Calculated properties

[DFT-PBEsol] monoclinic MnPd₃Pt₄ (C2/m), Fe atom occupying a Pd lattice site (next to 4 Mn and 8 Pt), 1 in 12: ΔE_sub = -0.1 eV
[DFT (r2SCAN)] monoclinic Ga₂In₃P₂Sb₃ (C2), Zn atom occupying a Ga lattice site, 1 in 6: ΔE_sub = 0.7 eV
[DFT (r2SCAN)] tetragonal AuSb₂U (P4/nmm), In atom occupying a Sb lattice site (8-fold site), 1 in 16 (remark: doubtful: it includes the strain energy of another functional's geometry): ΔE_sub = -0.1 eV
[DFT-PBEsol] 2H-barium nickelate (P6₃/mmc), Eu atom occupying a Ba lattice site, 1 in 6: ΔE_sub = -0.2 eV